Simulation summary

r²SCAN+rVV10 run on bare monoclinic ZrO2(-111), etch step *ZrF + HF(g) → *ZrF-F + H (on 1 O) (HF splitting its H-F bond; once the site has reacted with 1 HF), 1.33 nm² cell (remark: the saddle covers only a later part of the step) finished: r(Zr-F) at the TS, bond formed = 2.77 Å, r(F-H) at the TS, bond broken = 1.92 Å, lower bound on the barrier's imaginary frequency along the reaction coordinate at the transition state = 89 cm^-1
r²SCAN+rVV10 run on β-Si₃N₄(0001) (NH₂: 6.0 nm⁻², NH: 6.0 nm⁻²), etch step (*N)ZrF3 + HF(g) → *NH + ZrF4(g) (HF breaking the last Zr-N back bond; once the site has reacted with 2 HF; Zr in place of the reacting Si atom; the site also has a dative bond to *NH2), in-plane cell area of 1.50 nm² finished: Zr-F distance at the transition state (a bond that the reaction forms) = 2.69 Å, N-H distance at the transition state (a bond that the reaction forms) = 1.40 Å, scissile F–H bond length in the transition structure = 1.09 Å, Zr-N distance at the transition state (a bond that the reaction breaks, shortest of 3) = 2.21 Å, Zr-N distance at the transition state (a bond that the reaction breaks, longest of 3) = 2.68 Å, lower limit for the imaginary reaction-coordinate frequency of the activated complex = 220 cm^-1